* Sc₄PSe₂S (P2/m, no. 10), Cl substitutional on S, 1 out of 4: r2SCAN meta-GGA substitution energy 1.6 eV